r²SCAN predicts that Ca2Ni4InSi3 (P-4m2) has a reflectance (450 nm) of 48 %, a reflectance (550 nm) of 54 %, a reflectance (633 nm) of 57 % and a reflectance (650 nm) of 59 %.